formula & symmetry & system & functional & result \\
\hline
Cd4Zn2SSe5 & P3m1 & -0.5% biaxial strain in the (0001) plane & r²SCAN & reciprocal of the direction-averaged inverse hole effective mass 0.352 m₀; strain energy Es 0.529 meV atom⁻¹; avg. in-plane stress (+ = tension) -0.479 GPa \\
Ga₄TeSeS₂ & P3m1, trigonal & -1.2% equibiaxial strain in (0001) & PBE+D3(BJ) & lowest zone-centre optic mode frequency (negative when imaginary) 22.18 1/cm \\